Simulation summary

- Au (Fm-3m, No. 225), B at an interstitial site: r2SCAN ΔV_rel, 216-site supercell 11.8 Å^3, nearest defect atom–Au distance 2.17 angstrom, net atomic charge of the B defect atom from Bader analysis 0.45 e
- theta-Al2O3 (C2/m, No. 12), Ge at an interstitial site, in the energetically most favorable arrangement on its migration route: PBEsol (remark: not checked against measurements) Ω_rel at q = 0 21.2 Å^3
- ordered Hf0.5Zr0.5O2 (Pc, No. 7), S-for-O substitution, chemically ordered alloy, most stable configuration at every charge state: HSE06 (remark: not checked against measurements) Ω_rel at q = 0 9.3 Å^3, rate of change of formation energy with (001) in-plane biaxial tensile strain at charge 0 -223 meV/%, dE_f/dε (uniaxial stress ∥ [100], tensile ε > 0, q = 0) -72 meV/%
- cubic Y2O3 (Ia-3), interstitial H next to interstitial H, in its lowest form at each charge: HSE06 (remark: not checked against measurements) Ω_rel at q = 0 5.4 Å^3, minimum dE_f/dε over defect orientations for biaxial tensile strain in the (001) plane, charge state 0 -69 meV/%, upper bound over defect orientations of the formation energy change per unit tensile biaxial strain in the (001) plane, defect charge 0 -16 meV/%, dE_f/dε for uniaxial stress ∥ [110] (ε > 0 in tension, q = 0, min. over orientations) -46 meV/%, rate of change of the formation energy with uniaxial-stress tensile strain along [110], q = 0, highest value over orientations -1 meV/%